Calculated properties

| compound | system | method | remark | result |
|---|---|---|---|---|
| the aqueous cleavage of the Si-H bond of Si(SiH3)3-H (a cluster model of silicon) by F⁻ | 6 further explicit waters, etchant at 1 mol/L, associative path | r²SCAN-D4/SMD//B3LYP-D4 | this method missed its lab check; the change with temperature is unreliable | log10 of the Eyring rate per bond in s⁻¹ (80 °C, 1 mol/L of etchant) -4.0 |
| aqueous cleavage of the Si-O bond of Si-OH at a corner of the cage Si4O6, whose other corners bear H (a cluster model of SiO2) by water | associative reaction in pure water with 3 more waters included explicitly | LC-ωPBE-D3(BJ)/SMD//B3LYP-D4 | this method missed its lab check; the change with temperature is unreliable | log10 of the Eyring rate per bond in s⁻¹ (80 °C, in pure water) 4.6; log10 of the Eyring rate per bond in s⁻¹ (160 °C, in pure water) 4.4 |
| Si-Si bond cleavage in SiH2(SiH3)-SiH3 (a cluster model of silicon) by HF2⁻ in aqueous solution | 2 extra explicit H2O, [etchant] = 1 M, associative pathway | LC-ωPBE-D3(BJ)/SMD//B3LYP-D4 | this method missed its lab check; the change with temperature is unreliable | log10 of the Eyring rate per bond in s⁻¹ (80 °C, 1 mol/L of etchant) -5.5 |
| aqueous cleavage of the Si-O bond of Si(OH)2F-OH by HO2⁻ (keeping its O-O bond) | 3 extra explicit H2O, [etchant] = 1 M, associative pathway | r²SCAN-D4/SMD//B3LYP-D4 | this method missed its lab check; the change with temperature is unreliable | log10 of the Eyring rate per bond in s⁻¹ (80 °C, 1 mol/L of etchant) 4.8 |
| aqueous oxidation of the Si-H bond of Si-H at a corner of a ten-atom cage cut from silicon and capped with H, as on a (111) face (a cluster model of silicon) by H2O2 with HCl | 1 mol dm⁻³ preassociated etchant, 3 further water molecules treated explicitly, oxidation in one elementary step | r²SCAN-D4/SMD//B3LYP-D4 | this method missed its lab check; the change with temperature is unreliable; B3LYP-D4 and ωB97M-V disagree, so the saddle may be misplaced | log10 of the Eyring rate per bond in s⁻¹ (80 °C, 1 mol/L of preassociated etchant) -0.5 |
| Si-Si bond cleavage in SiH2F-SiH3 (a cluster model of silicon) by NH2O⁻ in aqueous solution | 3 extra explicit H2O, [etchant] = 1 M, associative pathway | DLPNO-CCSD(T)/CBS//B3LYP-D4 plus ωB97M-V/SMD solvation | this method missed its lab check; the change with temperature is unreliable; rough, as its top isn't a saddle | log10 of the Eyring rate per bond in s⁻¹ (80 °C, 1 mol/L of etchant) 1.5 |